Calculations on Sn2BiSbSe6 in R3, no. 146 with rev-vdW-DF2 yield a formation energy referenced to the R-3 phases of SnBiSe3 and SnSbSe3 of 0.119 meV per atom.